1. zinc-blende gallium antimonide [No. 216], inversion: 0.86, field: 1.5: Kwant quantum tunnelling current density J_tun 105.8 kA/cm²